First-principles data

Formula	Symmetry	Method	Contrast of the reticle's dense line/space pattern [%]	Best focus (BF) difference between two pitches on the photomask [nm]
Mg₂Ni₂Sn	Immm	Meep, on r2SCAN	93.3	14.1
Tl₃Pb₄Bi	Pmna	Meep, on r2SCAN+rVV10	94.6	20.2